DFT (r2SCAN) gives rhombohedral Ba$_{12}$SrPd$_7$ [R$\bar{3}$] an electronic DOS at the Fermi energy of 0.40 per eV per atom.
DFT (r2SCAN) gives rhombohedral Y$_2$MnRu$_3$ [R$\bar{3}$m] an electronic DOS at the Fermi energy of 0.78 per eV per atom.
DFT (r2SCAN) predicts that tetragonal Y$_4$MgS$_5$ [I4/m] has an electronic DOS at the Fermi energy of 0.34 per eV per atom.
DFT (r2SCAN) gives monoclinic Nd$_2$Re$_3$B$_6$ [C2/c] an electronic DOS at the Fermi energy of 0.39 per eV per atom.